| crystal | symmetry | case | measured | functional | remark | result |
|---|---|---|---|---|---|---|
| UAs2 | Pnma | +3.6% biaxial strain in the (100) plane, other dimensions held | - | GGA-PBEsol | - | ⟨d_NN⟩ 2.824 Å; smallest first-neighbour distance of arsenic 2.639 Å; largest As–ligand distance in the first coordination shell 3.168 Å |
| LaNiRuSn2 | P4/nmm | - | - | r2SCAN meta-GGA | - | formation energy per atom -0.54 eV/atom |
| Ag4IrNiAl6 | P4mm | - | - | DFT-LDA | doubtful: it includes the strain energy of another functional's geometry | formation energy per atom -0.31 eV/atom |
| Ge2As2Te5 | P-3m1 | +0.5% uniaxial strain along [0001] | - | GGA-PBEsol | - | theoretical E_gap 0.30 eV |
| CoNi4Ag3 | P4mm | +3% biaxial strain in the (100) plane | - | GGA-PBEsol | - | magnetic moment per atom 0.48 Bohr magnetons per atom |
| α-Hg | - | - | C11 = 36 GPa (rhombohedral, single crystal, 83 K, adiabatic), C12 = 28.9 GPa (rhombohedral, single crystal, 83 K), C13 = 30.3 GPa (rhombohedral, single crystal, 83 K), C33 = 50.5 GPa (rhombohedral, single crystal, 83 K, adiabatic), C44 = 12.9 GPa (trigonal, single crystal, solid mercury) | HSE06 hybrid DFT | - | DOS near E_F (about ±0.2 eV) 0.283 states/eV per atom; c11 30.08 GPa; c12 19.86 GPa; c13 21.00 GPa; c33 16.80 GPa; c44 9.67 GPa |
| Ti2CN | C2/m | - | - | rMS-RPBEl | doubtful: it includes the strain energy of another functional's geometry | formation energy per atom -1.30 eV/atom |
| NaAs3O4Br2 | Amm2 | - | - | HSE06 hybrid DFT | - | CBM effective mass 0.43 mₑ |
| Si4AsN3O2 | P1 | P1 order with 42% unlike pairs | - | HSE06 hybrid DFT | - | E − E(P1 order, 54% unlike pairs) -23.45 meV atom⁻¹ |
| Ba2WO5 | Pnma | - | - | PET-OMAD-S (machine-learned potential) | - | mean atomic volume 15.1 Å^3/atom |
| TiSe5 | Cmcm | +2.4% biaxial strain in the (010) plane | - | r2SCAN+D3(BJ) | - | largest Ti–ligand distance in the first coordination shell 2.699 Å; strain perpendicular to the (010) plane -0.833 % |
| KTlRuF6 | F-43m | - | - | SevenNet-l3i5 (machine-learned potential) | - | formation energy per atom -2.11 eV/atom |
| Hg2CaGe | Fm-3m | - | - | GGA-PBEsol | - | mean atomic volume 22.3 Å^3/atom |
| CsLaSi2O6 | P4/mmm | - | - | HSE06 hybrid DFT | - | theoretical E_gap 2.97 eV |
| Zr4NbN4 | I4/m | - | - | PET-OMAD-S (machine-learned potential) | - | c44 75.65 GPa; Hill-averaged Poisson ratio 0.291; isotropic aggregate V_P 6.816 km s⁻¹; polycrystalline transverse sound velocity 3.700 km s⁻¹; elastic Debye temperature θ_D 526.6 K |
| Au2InSn | Cm | - | - | DFT-LDA | doubtful: it includes the strain energy of another functional's geometry | energy relative to the ordered R3m structure 24.61 meV atom⁻¹ |